First-principles data

Al₀.₄Ta₀.₃₁Si₀.₂₉O₁.₉₅₅ glass by HSE (remark: a learned potential made the glass) -> calculated E_g (with band tails) 4.98 eV
Al₀.₅₃Si₀.₄La₀.₀₇O₁.₇ glass by r²SCAN (remark: a learned potential made the glass) -> calculated E_g (with band tails) 4.01 eV
Al₀.₅Si₀.₃₈La₀.₁₂OxNy glass (N/(N+O) = 0.35) by HSE (remark: a learned potential made the glass) -> calculated E_g (with band tails) 4.31 eV
Si₀.₄Al₀.₃₆Ta₀.₂₄OxNy glass (N/(N+O) = 0.37) by HSE (remark: a learned potential made the glass) -> calculated E_g (with band tails) 3.68 eV
amorphous Al50Si39La11 oxide by HSE (remark: a learned potential made the glass) -> calculated E_g (with band tails) 5.70 eV
Al₀.₆Si₀.₄OxNy glass (N/(N+O) = 0.17) by HSE (remark: a learned potential made the glass) -> calculated E_g (with band tails) 4.76 eV
La₀.₅₁Si₀.₄₉O₁.₇₄₅ glass by HSE (remark: a learned potential made the glass) -> calculated E_g (with band tails) 5.71 eV
Si₀.₄₄Y₀.₂₈Mg₀.₂Ta₀.₀₈OxNy glass (N/(N+O) = 0.17) by HSE (remark: a learned potential made the glass) -> calculated E_g (with band tails) 4.59 eV
Si₀.₆₈Al₀.₂La₀.₁₂O₁.₈₄ glass by r²SCAN (remark: a learned potential made the glass) -> calculated E_g (with band tails) 4.25 eV
Si₀.₅₈La₀.₂₈Y₀.₁₄O₁.₇₉ glass by HSE (remark: a learned potential made the glass) -> calculated E_g (with band tails) 5.83 eV
SiOxNy glass (N/(N+O) = 0.28) by HSE (remark: a learned potential made the glass) -> calculated E_g (with band tails) 4.52 eV
amorphous Si83Al17 oxynitride with 30% N by HSE (remark: a learned potential made the glass) -> calculated E_g (with band tails) 4.93 eV
Si₀.₇₂Ta₀.₂₈OxNy glass (N/(N+O) = 0.4) by HSE (remark: a learned potential made the glass) -> calculated E_g (with band tails) 3.00 eV
amorphous Al51Si49 oxynitride with 40% N by HSE (remark: a learned potential made the glass) -> calculated E_g (with band tails) 4.02 eV
Si₀.₈₇Ti₀.₀₇Mg₀.₀₆O₁.₉₄ glass by HSE (remark: a learned potential made the glass) -> calculated E_g (with band tails) 4.74 eV
Si₀.₈₆Sc₀.₁₄OxNy glass (N/(N+O) = 0.12) by HSE (remark: a learned potential made the glass) -> calculated E_g (with band tails) 5.00 eV
amorphous Si39Y39Ta22 oxide by HSE (remark: a learned potential made the glass) -> calculated E_g (with band tails) 5.19 eV
Si₀.₈Sc₀.₂OxNy glass (N/(N+O) = 0.11) by HSE (remark: a learned potential made the glass) -> calculated E_g (with band tails) 5.01 eV
Si₀.₄₄Al₀.₃₂La₀.₂₄O₁.₇₂ glass by HSE (remark: a learned potential made the glass) -> calculated E_g (with band tails) 5.66 eV
glassy SiO$_{2}$–Al$_{2}$O$_{3}$–TiO$_{2}$ (75.3 mol% SiO$_{2}$, 17.6 mol% Al$_{2}$O$_{3}$, 7.1 mol% TiO$_{2}$) by HSE (remark: a learned potential made the glass) -> calculated E_g (with band tails) 4.64 eV
Si₀.₉Sr₀.₁OxNy glass (N/(N+O) = 0.27) by HSE (remark: a learned potential made the glass) -> calculated E_g (with band tails) 4.52 eV
amorphous Si69Ta31 oxynitride with 36% N by HSE (remark: a learned potential made the glass) -> calculated E_g (with band tails) 3.34 eV
amorphous Si84Sr16 oxynitride with 23% N by HSE (remark: a learned potential made the glass) -> calculated E_g (with band tails) 4.64 eV
amorphous Si71Ta29 oxide by HSE (remark: a learned potential made the glass) -> calculated E_g (with band tails) 5.34 eV